Simulation summary

r2SCAN run on amorphous phase of InGaZnO4 (270 K/ps quench), Zn atom (bonded to 5 O; 2.53 Å from the defect) at interstitial H (charge -1; as a hydroxyl; nearest metals Zn at 2.5 Å, Ga at 2.8 Å, In at 2.9 Å, Zn at 3.0 Å and Ga at 3.1 Å) (remark: not checked against measurements; a learned potential made the glass; metals trap two of the electrons, and in HSE06 such forms are almost never as stable as charge +1; includes a lasting rearrangement of the glass; without the cell's charged background, about 0.2 eV higher per unit of positive charge; with the core hole its sign may differ) finished: initial-state Zn 1s core-level binding energy shift relative to the Zn average in the defect-free film = -0.38 eV, initial-state Zn 1s core-level binding energy shift relative to the same atom in the defect-free structure = -0.07 eV